First-principles data

With r2SCAN+U, we obtain for rhombohedral Li2HfMoO6 (R3) a K_0 of 117 GPa.
Calculations on orthorhombic RbNa2PO4 (Pmn21) with r²SCAN yield a K_0 of 49 GPa.